DFT results

Ge<sub>2</sub>MgNa<sub>4</sub>Se<sub>6</sub> (C2) by r2SCAN meta-GGA -> elastic tensor component C<sub>46</sub> 2.5 GPa
C<sub>5</sub>NbTi<sub>5</sub> (C2/m) by r2SCAN meta-GGA -> elastic tensor component C<sub>11</sub> 468 GPa, elastic tensor component C<sub>12</sub> 107 GPa, elastic tensor component C<sub>13</sub> 123 GPa, elastic tensor component C<sub>22</sub> 504 GPa, elastic tensor component C<sub>23</sub> 106 GPa, elastic tensor component C<sub>33</sub> 472 GPa